Computed values

1. SnMoS4 [I41md]: HSE06 (remark: doubtful) calculated smallest direct gap 0.647 eV
2. tetragonal gallium(III) sulfide [I4_1md], +2% uniaxial strain along [001]: PBEsol+D3 electron effective mass 0.28 electron masses
3. monoclinic Ca2SiSe4 [P2_1/m]: TM (remark: doubtful: it includes the strain energy of another functional's geometry) formation energy -1.36 eV per atom
4. cubic ZrRuCoAl [F-43m], on the lattice of ZrRuCoGa: r2SCAN-L magnetic moment 0.00 μB per atom